{"compound": "Co2Sn3", "space_group": "P63/mmc", "method": "MACE-MPA-0 (machine-learned potential)", "elastic modulus C44 [GPa]": 57.75, "highest Γ-point phonon frequency of the simulation cell [cm^-1]": 200.0, "Poisson's ratio (Voigt–Reuss–Hill average)": 0.322, "polycrystalline longitudinal sound velocity [km/s]": 4.389, "isotropic aggregate V_S [km/s]": 2.250, "Debye temperature from elastic constants [K]": 282.1}
{"compound": "Ga3Cu4PtY2", "space_group": "P-4m2", "system": "point defect Pt_Ga^× (5-fold site), 30 atoms per supercell", "method": "r²SCAN+SOC", "mean density of states in a window of roughly ±0.4 eV centred on E_F [states/eV per atom]": 0.488}